{"compound": "Ru(0001) on ZnTiO3(0001) (ilmenite structure)", "method": "r2SCAN+rVV10", "remark": "this method failed a lab check: a work of adhesion's change between two substrates", "work of separation [J/m²]": 1.40, "work of adhesion (at most twice the metal's surface energy) [J/m²]": 1.40, "contact angle [degrees]": 125}
{"compound": "Pm-3n Mo3Ga(100) on P4/nmm Ba2OTe(001), fit 2", "method": "r2SCAN+rVV10 with HSE06 band edges", "remark": "this method failed a lab check: a barrier's change between two metals on one substrate", "electron barrier [eV]": 0.0899, "hole barrier [eV]": 2.33}
{"compound": "film of cubic TiN(100) on SiO2(001) [I-42d]", "method": "r2SCAN+rVV10", "shortest distance across [Å]": 1.83, "interface dipole [eV]": -6.29}
{"compound": "Fd-3m MgRh2O4(111) on P63/mmc MoTe2(0001)", "method": "r2SCAN+rVV10 with HSE06 band edges", "valence offset (film less substrate) [eV]": -0.565, "conduction offset (film less substrate) [eV]": 1.34}
{"compound": "film of α-Al(100) on orthorhombic CaH2(011), coincidence cell 3", "method": "r2SCAN+rVV10", "shortest distance across [Å]": 1.75, "interface dipole [eV]": 1.37}
{"compound": "monoclinic Y2SiO5(10-1) covered by chalcopyrite AgInTe2(001)", "method": "r2SCAN+rVV10 with HSE06 band edges", "valence offset (film less substrate) [eV]": 2.75, "conduction offset (film less substrate) [eV]": -3.01}
{"compound": "cubic GaN(110) covered by cubic La2O3(110)", "method": "r2SCAN+rVV10 with HSE06 band edges", "valence offset (film less substrate) [eV]": -0.822, "conduction offset (film less substrate) [eV]": 1.08, "measured": "the interface of GaN with La2O3: valence band offset 0.63 eV (GaN's edge is the higher, film, MBE La2O3, XPS), conduction band offset 1.47 eV (La2O3's edge is the higher, film, MBE La2O3, XPS)"}
{"compound": "orthorhombic Ba2ZnAs2(110) covered by rhombohedral SrCN2(11-20), coincidence cell 2", "method": "r2SCAN+rVV10 with HSE06 band edges", "valence offset (film less substrate) [eV]": -2.41, "conduction offset (film less substrate) [eV]": 0.880}